Calculated properties

## gaseous MoCpF2, name: (cyclopentadienyl)difluoromolybdenum
ωB97M-V without VV10//ωB97X-D3(BJ) results
remark: a ground state's spin is unsure
dipole moment: 5.81 D

## gaseous GaMe3(SMe2)
PBE0-D3(BJ) results
dipole moment: 3.71 D
HOMO energy: -6.85 eV
computed HOMO-LUMO gap: 6.47 eV
zero-point energy: 484.1 kJ/mol
standard entropy at 298 K: 493 J/(mol K)
harmonic wavenumber of the strongest infrared band: 738 cm-1

## free pair of neutral hydrogen and neon atoms, lowest state found, a positive value means Ne is the positive end of the dipole
scalar-relativistic r²SCAN results
dipole moment (0.6 Å apart): 2.32 D
dipole moment (0.7 Å apart): 2.52 D
dipole moment (0.8 Å apart): 2.63 D
dipole moment (0.9 Å apart): 2.51 D
dipole moment (1 Å apart): 2.19 D
dipole moment (1.1 Å apart): 1.81 D

## gaseous Al(NH2NH)F2
ωB97X-D3(BJ) results
dipole moment: 4.72 D

## gaseous SiH3(NMe2)
PBE0-D3(BJ) results
dipole moment: 0.99 D
HOMO energy: -6.41 eV
computed HOMO-LUMO gap: 6.18 eV
zero-point energy: 281.1 kJ/mol
standard entropy at 298 K: 327 J/(mol K)
harmonic wavenumber of the strongest infrared band: 968 cm-1

## gaseous HfF4(NMe3), name: tetrafluoro(trimethylamine)hafnium
ωB97M-V without VV10//ωB97X-D3(BJ) results
dipole moment: 5.83 D

## gaseous IrI(CO)2, name: dicarbonyliodoiridium
ωB97M-V without VV10//ωB97X-D3(BJ) results
dipole moment: 0.90 D

## free pair of neutral chromium and ruthenium atoms, lowest state found, a positive value means Ru is the positive end of the dipole
scalar-relativistic r²SCAN results
dipole moment (0.25 Å apart): -0.44 D
dipole moment (0.3 Å apart): 2.19 D
dipole moment (0.35 Å apart): 0.75 D
dipole moment (0.4 Å apart): -0.73 D
dipole moment (0.45 Å apart): -2.19 D
dipole moment (0.5 Å apart): 0.94 D

## free pair of neutral sodium and nickel atoms, lowest state found, a positive value means Ni is the positive end of the dipole
scalar-relativistic r²SCAN results
dipole moment (0.45 Å apart): 1.13 D
dipole moment (0.5 Å apart): 1.11 D
dipole moment (0.6 Å apart): 1.28 D
dipole moment (0.7 Å apart): 2.07 D
dipole moment (0.8 Å apart): 3.70 D
dipole moment (0.9 Å apart): 4.06 D

## gaseous Si(NMe2)(OH)3
PBE0-D3(BJ) results
dipole moment: 0.89 D
HOMO energy: -6.48 eV
computed HOMO-LUMO gap: 6.10 eV
zero-point energy: 332.9 kJ/mol
standard entropy at 298 K: 407 J/(mol K)
harmonic wavenumber of the strongest infrared band: 838 cm-1

## free pair of neutral sulfur and indium atoms, lowest state found, a positive value means In is the positive end of the dipole
scalar-relativistic r²SCAN results
dipole moment (1.3 Å apart): 0.58 D
dipole moment (1.4 Å apart): 0.86 D
dipole moment (1.5 Å apart): 1.21 D
dipole moment (1.6 Å apart): 1.61 D
dipole moment (1.8 Å apart): 2.43 D
dipole moment (2 Å apart): 3.20 D

## gaseous Zn(CF3)2
PBE0-D3(BJ) results
dipole moment: 0.00 D
HOMO energy: -8.76 eV
computed HOMO-LUMO gap: 7.30 eV
zero-point energy: 70.4 kJ/mol
standard entropy at 298 K: 403 J/(mol K)
harmonic wavenumber of the strongest infrared band: 1102 cm-1

## gaseous HfI, name: hafnium monoiodide
ωB97M-V without VV10//ωB97X-D3(BJ) results
dipole moment: 1.82 D

## gaseous Ir(CO), name: carbonyliridium
ωB97M-V without VV10//ωB97X-D3(BJ) results
dipole moment: 2.90 D

## gaseous IrO4, name: iridium tetroxide
ωB97M-V without VV10//ωB97X-D3(BJ) results
dipole moment: 0.00 D

## gaseous AlEt2, name: diethylaluminium
ωB97M-V without VV10//ωB97X-D3(BJ) results
dipole moment: 0.39 D